r2SCAN+U gives FeLi4SiO6 (C2, no. 5) a m* of holes at 3° from the a-axis of 2.8 mₑ, a hole effective mass along [010] of 7.2 mₑ and a valence-band hole effective mass at an angle of 3° to the reciprocal axis c* of 29 mₑ.
r2SCAN predicts that V4YLa3O16 (C222, no. 21) has a hole effective mass along [010] of 2.8 mₑ, a hole effective mass along the c axis of 3.2 mₑ and a hole effective mass along a of 4.7 mₑ.
r2SCAN+rVV10 gives Cs2ThS4H2 (P-1, no. 2) a hole effective mass along [010] of 0.66 mₑ and a hole effective mass along a of 0.85 mₑ.
r2SCAN+rVV10 gives Si2As2O7 (P-1, no. 2) a m* of holes at 4° from the a-axis of 3.3 mₑ, an effective hole mass at 15 degrees from the direction perpendicular to the a–c plane of 15 mₑ and a valence-band hole effective mass at an angle of 15° to the reciprocal axis c* of 29 mₑ.